DFT results

compound	space group	system	method	remark	result
TiTaNbRh	F-43m	-	rSCAN	doubtful	Fermi velocity averaged over the Fermi surface 3.063 10⁵ m/s
orthorhombic Pt2 Rh1 Zn1	Cmmm, #65	biaxial ε_∥ = -4.5%, (001) plane	PBEsol	-	Fermi velocity averaged over the Fermi surface 4.627 10⁵ m/s; strain energy per atom 79.64 meV atom⁻¹; average in-plane stress (tensile positive) -18.55 GPa
tetragonal Zn1 Zr1	P4/mmm, #123	-	HSE06	doubtful	Fermi velocity averaged over the Fermi surface 3.437 10⁵ m/s
tetragonal Au1 Ca2 Pt1	P4/mmm, #123	-	PBEsol	-	Fermi velocity averaged over the Fermi surface 6.781 10⁵ m/s; Hill-averaged shear modulus G_H 29.08 GPa; Hill-averaged Young's modulus 76.13 GPa; elastic stiffness coefficient c11 98.55 GPa; elastic stiffness coefficient c12 52.54 GPa; elastic stiffness coefficient c13 50.86 GPa
hexagonal Ge1 Pt1 Ti1	P-6m2, #187	-	MS-B86bl	doubtful	Fermi velocity averaged over the Fermi surface 2.745 10⁵ m/s
rhombohedral S1 Sc2 Te1	R3m, #160	biaxial ε_∥ = -1%, (11-20) plane	BEEF-vdW	-	Fermi velocity averaged over the Fermi surface 2.618 10⁵ m/s; strain energy per atom 2.277 meV atom⁻¹; average in-plane stress (tensile positive) -1.643 GPa
Y2NiGa	P4/mmm	-	LDA	doubtful	Fermi velocity averaged over the Fermi surface 3.849 10⁵ m/s
hcp Al	P63/mmc	-	HISS	-	Fermi velocity averaged over the Fermi surface 17.02 10⁵ m/s
BaPd2Ge	R-3m	-	HSEsol	doubtful	Fermi velocity averaged over the Fermi surface 6.498 10⁵ m/s
orthorhombic Ag2 In1	Immm, #71	-	HSE06	doubtful	Fermi velocity averaged over the Fermi surface 12.34 10⁵ m/s
orthorhombic Ba2 Ca1 Sr1	Cmm2, #35	-	optB88-vdW	doubtful	Fermi velocity averaged over the Fermi surface 2.206 10⁵ m/s
trigonal C1 V2	P-3m1, #164	-	rVV10	doubtful	Fermi velocity averaged over the Fermi surface 2.069 10⁵ m/s
tetragonal Al1 In1 Pd2	P4/mmm, #123	-	r2SCAN	doubtful	Fermi velocity averaged over the Fermi surface 8.591 10⁵ m/s
orthorhombic Al1 Ru1 W2	Cmmm, #65	-	HSE06	doubtful	Fermi velocity averaged over the Fermi surface 4.495 10⁵ m/s
Y2PtIn	P4/mmm	-	r2SCAN	doubtful	Fermi velocity averaged over the Fermi surface 4.478 10⁵ m/s
orthorhombic Al1 In3	Cmmm, #65	-	LDA (VWN)	doubtful	Fermi velocity averaged over the Fermi surface 11.94 10⁵ m/s